* wurtzite GaN, O interstitial, charge -1, spin 1/2, about Cs symmetry, nucleus: Ga with 4 N at 1.83 to 1.97 Å, 1.83 Å from the atom with the most spin: HSE06 (remark: this charge is never the stable one; the sign means little, as η is near 1) C$_{Q}$(⁶⁹Ga) -23.4 MHz, quadrupole asymmetry parameter 0.91